Calculated properties

formula & space group & functional & E$_{form}$ [eV atom⁻¹] \\
\hline
rhombohedral CoMn$_{2}$NbO$_{6}$ & R3, #146 & r2SCAN & -2.13 \\
tetragonal U$_{4}$As$_{3}$S$_{5}$ & P$\bar{4}$2m, #111 & r2SCAN & -1.50 \\
Pb3O2S & I4/mmm & r2SCAN & -0.87 \\
monoclinic YBO$_{3}$ & - & r2SCAN0 & -3.45 \\
Rb4Tl4BaO5 & I4/m & r2SCAN+rVV10 & -1.18 \\
orthorhombic Cs$_{2}$CrCl$_{4}$ & Cmce, #64 & PBE & -1.63 \\
tetragonal EuIrGe$_{3}$ & I4mm, #107 & r2SCAN & -0.64 \\
triclinic LiLu$_{5}$S$_{8}$ & P$\bar{1}$, #2 & r2SCAN & -2.23 \\